First-principles data

| formula | symmetry | case | method | remark | result |
|---|---|---|---|---|---|
| BiSb3Se6 | - | neutral Bi-on-Sb antisite defect (Bi_Sb) (site 1 of 3) in a sheet, supercell size: 20 atoms | PBEsol | - | electron affinity 4.94 eV |
| HfTi3N4 | #166 | Bi atom occupying a Hf lattice site (Bi_Hf), on 1 of 4 sublattice sites | r²SCAN | - | density of states within about 0.4 eV of the Fermi energy 0.380 states/eV per atom |
| LiPbOI | #12 | neutral native I interstitial (I_i), supercell size: 24 atoms, reference: pure elements | PBE | - | energy of formation 1.08 eV |
| TiPtSe2Te2 | P-3m1 | Al substituting for Pt, 1 in 4 | rev-vdW-DF2 | - | density of states within about 0.4 eV of the Fermi energy 0.568 states/eV per atom; total magnetization of the cell 0.000 μ_B; highest spin magnetic moment among all atomic sites 0.000 μ_B |
| FeRu3 | #194 | (0001) facet, 6.2 Å thick film | PBEsol | doubtful | average nearest-neighbor distance 2.492 Å; vertical distance between the film's topmost and bottommost nuclei 4.036 Å; shortest nearest-neighbor distance 2.461 Å |
| Nb2CO2Se | #4 | neutral vacant Nb site (Vac_Nb) (next to 2 C and 2 O), supercell size: 24 atoms | PBEsol | - | average outward breathing displacement of the defect's nearest neighbours 0.257 Å; largest displacement of a host atom 0.811 Å |
| HfVO4 | P21/c | (001) surface, 5.1 Å film | PBEsol | - | highest spin magnetic moment among all atomic sites 0.640 μ_B |
| neodymium cuprate | #139 | (100) facet, 5.8 Å thick film | PBEsol | - | vacuum work function 3.33 eV |